First-principles data

r²SCAN+rVV10 gives disilver sulfide (Ag2S) [Cmcm, orthorhombic] a density of 7.09 g/cm³, an energy above competing phases of -46 meV/atom and a cohesive energy of 3.25 eV/atom. Measurements on Ag2S (P21/c) find a cohesive energy of 3.03 eV per atom (heats of formation). Measurements on Ag2S (beta) find a density of 7.32 g/cm³ (298 K).
DFT-r2SCAN predicts that NbTaLi2O4 [P-6m2, hexagonal] has a density of 7.69 g/cm³, an energy above competing phases of 0 meV/atom and a cohesive energy of 6.19 eV/atom.
r²SCAN+rVV10 predicts that InCdSbTe [Pmn2_1, orthorhombic] has a density of 5.71 g/cm³, an energy above competing phases of 15 meV/atom and a cohesive energy of 2.66 eV/atom.
DFT-r2SCAN predicts that Sr4Cu(PO4)3 [I-42d] has a density of 4.07 g/cm³, an energy above competing phases of 70 meV/atom and a cohesive energy of 5.62 eV/atom.
DFT-r2SCAN gives W3VNi4O16 [P1, triclinic] a density of 7.38 g/cm³, a cohesive energy of 5.80 eV/atom and a states at Fermi level of 0.178 per eV per atom.
DFT-r2SCAN predicts that W6La3Sr4Ba2N18 [Immm, orthorhombic] has a density of 7.98 g/cm³, an energy above competing phases of 5 meV/atom, a cohesive energy of 5.94 eV/atom and a states at Fermi level of 0.10 per eV per atom.
r²SCAN+rVV10 predicts that Bi5Pb15Tl7O [R3m, rhombohedral] has a density of 11.14 g/cm³, an energy above competing phases of 78 meV/atom, a cohesive energy of 2.85 eV/atom and a states at Fermi level of 0.43 per eV per atom.
r²SCAN+rVV10 gives (CPSF6)(C2PF6)(C2SF6)14 [P1] a density of 2.43 g/cm³, an energy above competing phases of 566 meV/atom and a cohesive energy of 3.81 eV/atom.
DFT-r2SCAN predicts that PdW2Ta [P4/nmm, tetragonal] has a density of 16.90 g/cm³, an energy above competing phases of 28 meV/atom, a cohesive energy of 7.20 eV/atom and a states at Fermi level of 0.36 per eV per atom.
r²SCAN+D4 predicts that GeF2 [P212121] has a density of 3.92 g/cm³. Experiment gives GeF2 (P212121) a density of 3.64 g/cm³ (orthorhombic, 298 K).
DFT (LDA) predicts that Ni2ReTe6 [P-31m] has a density of 8.77 g/cm³, an energy above competing phases of 163 meV/atom and a states at Fermi level of 0.54 per eV per atom.
DFT-r2SCAN gives Hf8Ge7Te8 [P-4m2, tetragonal] (without spin polarization) a density of 9.62 g/cm³, a cohesive energy of 4.87 eV/atom and a states at Fermi level of 0.184 per eV per atom.
DFT-r2SCAN gives MgBe2P2O8 [P-3, trigonal] a density of 2.99 g/cm³, an energy above competing phases of -25 meV/atom and a cohesive energy of 5.77 eV/atom.
r²SCAN+rVV10 predicts that SbS [C2/c, monoclinic] has a density of 4.38 g/cm³, an energy above competing phases of 27 meV/atom and a cohesive energy of 3.17 eV/atom.
DFT-r2SCAN gives BiGaHfSnO8 [Imm2] a density of 8.05 g/cm³, an energy above competing phases of 74 meV/atom and a cohesive energy of 5.18 eV/atom.
DFT-r2SCAN predicts that V13Sc6C18 [R-3, rhombohedral] has a density of 5.14 g/cm³, an energy above competing phases of 98 meV/atom, a cohesive energy of 6.55 eV/atom and a states at Fermi level of 0.36 per eV per atom.
DFT-r2SCAN predicts that PbMn4Ge [P4/nmm, tetragonal] has a density of 8.00 g/cm³, a cohesive energy of 3.21 eV/atom and a states at Fermi level of 0.466 per eV per atom.
r²SCAN+rVV10 gives In3AsTe3 [I-43m, cubic] a density of 5.67 g/cm³, an energy above competing phases of 22 meV/atom and a cohesive energy of 3.03 eV/atom.
r²SCANh predicts that Ga16Ca7TeSe16S16 [P2, monoclinic] has a density of 4.05 g/cm³ and an energy above competing phases of 38 meV/atom.
DFT-PBEsol predicts that La3Ge2 [R-3] has a density of 6.43 g/cm³, an energy above competing phases of 43 meV/atom and a states at Fermi level of 0.68 per eV per atom.
DFT-r2SCAN gives CaLaRu2Ge2 [Pmma] a density of 6.78 g/cm³, an energy above competing phases of 10 meV/atom, a cohesive energy of 5.06 eV/atom and a states at Fermi level of 0.56 per eV per atom.
r²SCAN+rVV10 gives Al6ZnAs4S4 [I-4m2, tetragonal] a density of 3.27 g/cm³ and a cohesive energy of 4.10 eV/atom.
DFT-r2SCAN gives Lu2SiO4(SO4) [I-4m2] a density of 6.37 g/cm³, an energy above competing phases of -2 meV/atom and a cohesive energy of 6.21 eV/atom.
r²SCAN+rVV10 gives Y2LaO4 [R-3m, rhombohedral] a density of 6.21 g/cm³, an energy above competing phases of 91 meV/atom, a cohesive energy of 7.08 eV/atom and a states at Fermi level of 0.23 per eV per atom.
DFT-r2SCAN gives Ni14MoSi [Pmmm, orthorhombic] a density of 9.04 g/cm³, a cohesive energy of 4.75 eV/atom and a states at Fermi level of 1.021 per eV per atom.
r²SCAN+rVV10 gives Sc32RuBi15Sb16 [Pm-3m] a density of 6.68 g/cm³, an energy above competing phases of 47 meV/atom, a cohesive energy of 4.45 eV/atom and a states at Fermi level of 0.17 per eV per atom.
DFT-r2SCAN predicts that Ca2MgIr2 [Immm] has a density of 7.57 g/cm³, an energy above competing phases of 15 meV/atom, a cohesive energy of 4.45 eV/atom and a states at Fermi level of 0.51 per eV per atom.
DFT-r2SCAN predicts that Fe3MnAs4 [Pm, monoclinic] has a density of 7.37 g/cm³, an energy above competing phases of 38 meV/atom, a cohesive energy of 3.74 eV/atom and a states at Fermi level of 0.29 per eV per atom.
DFT-r2SCAN predicts that MoMn3N4 [P-43m, cubic] has a density of 5.37 g/cm³ and a cohesive energy of 4.90 eV/atom.
DFT-PBEsol predicts that V2ThLa2N6 [I4/mmm, tetragonal] has a density of 7.93 g/cm³, an energy above competing phases of -41 meV/atom and a states at Fermi level of 0.37 per eV per atom.
DFT-r2SCAN gives Mo2FeNiSr2Ba2O12 [R-3m, rhombohedral] a density of 6.23 g/cm³, an energy above competing phases of 21 meV/atom, a cohesive energy of 5.66 eV/atom and a states at Fermi level of 0.15 per eV per atom.
DFT-r2SCAN predicts that Cd2Sn5Te8 [R-3m] has a density of 6.07 g/cm³, an energy above competing phases of 54 meV/atom, a cohesive energy of 2.72 eV/atom and a states at Fermi level of 0.44 per eV per atom.